DFT results

Q: What does MACE-MPA-0 (machine-learned potential) give for the (010) surface of Ga3Al2As2Sb3 [Cm] (4.2 Å film)?
A: The surface energy is 0.4 J/m2.

Task: estimate the HSE06 hybrid DFT result for a neutral Se-on-Sn antisite (site 4 of 4) in Sn4GeSeTe4 [Cm] (30-atom cell).
Answer: calculated largest gap near EF 0.222 eV

Q: What does DFT-LDA give for Ti₈Si₇Ge [C2/m]?
A: The D(E) averaged from about 0.4 eV below to about 0.4 eV above EF is 0.606 states/eV per atom.

Q: What does DFT (PBEsol) give for the (100) facet of β-NaFeO2-type ZnGeN₂ (film thickness 8.1 Å)?
A: The ionization potential (IP) is 5.6 eV.